First-principles data

When demicheleite-(I) (bismuth sulfoiodide) (space group Pnma) ([100] axis strained uniaxially by -3%) is calculated with r2SCAN+D3(BJ), the electron effective mass m* is 0.36 m_0. When monoclinic ordered PbS0.25Se0.25Te0.5 (space group C2/m) ([100] axis strained uniaxially by -0.75%) is calculated with DFT-LDA (remark: doubtful), the electron effective mass m* is 0.11 m_0. We ran GGA-PBEsol on rhombohedral TiSiC2 (space group R3m) (lattice parameters set to ZrSiC2 values) (remark: doubtful) and found that its electron effective mass m* is 0.81 m_0. When tetragonal Al3As2Sb (space group I-4m2) is calculated with GGA-PBE, the electron effective mass m* is 0.11 m_0. We ran GFN1-xTB (tight binding) on MoSSe (space group P-6m2) (+1% biaxial strain in the (0001) plane) (remark: doubtful: it relaxed to a cell whose proportions differ from the given one's by over 8%) and found that its electron effective mass m* is 0.80 m_0. We ran optB88-vdW on Cs2AuInBr6 (space group I4/mmm) (remark: doubtful: the gap is so narrow that the bands may be inverted) and found that its electron effective mass m* is 0.32 m_0. We ran GGA-PBE on a sheet of ScBCO (on the lattice of InBCO) and found that its electron effective mass m* is 1.08 m_0. We ran GGA-PBE on matlockite-type BaFCl (space group P4/nmm) (at 2 GPa) and found that its electron effective mass m* is 0.55 m_0. When orthorhombic ordered HfGe0.5Si0.5O4 (space group Cmm2) (shear strain of +3.6% between the [001] and [100] directions) is calculated with r²SCAN, the electron effective mass m* is 0.76 m_0. We ran GGA-PBE on tetragonal B5P2As2Sb (space group I-4m2) and found that its electron effective mass m* is 0.35 m_0. When Ge2SeTe (space group Cm) is calculated with r²SCAN (remark: doubtful), the electron effective mass m* is 0.21 m_0. When monoclinic ordered AsSbSe0.5Te2.5 (space group Pm) is calculated with TPSS, the electron effective mass m* is 0.55 m_0. When orthorhombic strontium stannate (space group Imma) is calculated with AM05, the electron effective mass m* is 0.35 m_0. We ran DFT-LDA on rhombohedral PbMg2I6 (space group R3m) (under uniaxial strain of -2.4% in the [0001] direction, other dimensions fixed) and found that its electron effective mass m* is 0.46 m_0. When cubic Pb2LaNbO6 (space group Fm-3m) is calculated with optB88-vdW, the electron effective mass m* is 0.29 m_0. When tetragonal Sr3Hf2SnO9 (space group P4/mmm) (shear strain of +1.8% between the [110] and [001] directions) is calculated with GGA-PBE, the electron effective mass m* is 0.42 m_0. We ran PBE+D3(BJ) on rhombohedral ScBi2SbTe6 (space group R3m) (remark: doubtful) and found that its electron effective mass m* is 0.35 m_0. When Y3In5N8 (space group Cmm2) (+2.4% biaxial strain in the (001) plane) is calculated with DFT-LDA, the electron effective mass m* is 0.17 m_0. We ran PBE+D3(BJ) on rhombohedral GaAlO3 (space group R-3c) and found that its electron effective mass m* is 0.30 m_0. We ran PBE+D3(BJ) on orthorhombic Ag2Bi2SO3 (space group Imm2) and found that its electron effective mass m* is 0.30 m_0. We ran GGA-PBE on rhombohedral ordered Cs0.5K0.5Cl0.5I0.5 (space group R3m) and found that its electron effective mass m* is 0.39 m_0. We ran GGA-PBE on Tl3NbSe4 (space group I-43m) and found that its electron effective mass m* is 1.21 m_0. We ran r²SCAN on hexagonal rubidium cadmium chloride (space group P6_3mc) (lattice parameters set to RbCdBr3 values) (remark: doubtful: the cells may differ in a second way, such as a distortion that only some of them made, so their differences needn't come from the stated change) and found that its electron effective mass m* is 0.48 m_0. When hexagonal K3Mo2O7Cl (space group P6_3/mmc) is calculated with TPSS, the electron effective mass m* is 3.33 m_0.